When initially adsorbate-free monoclinic HfO2(001) (restructured, HCl uptake of 2.8 molecules nm⁻²) (1.05 nm² cell) is calculated with r2SCAN+rVV10, the ΔV_vac relative to the unmodified surface, referenced to the bulk-like potential in the slab interior is 0.09 eV.
We ran RPBE//r2SCAN+rVV10 on originally adsorbate-free Si(100) with buckled dimer rows in p(2×2) order, with 10.2 H nm⁻² added by adsorption (1.18 nm² cell) (remark: a rebuilt layer, which a real surface needn't reach; r2SCAN+rVV10 missed its lab check on level shifts) and found that its ΔV_vac relative to the unmodified surface, referenced to the bulk-like potential in the slab interior is -0.31 eV.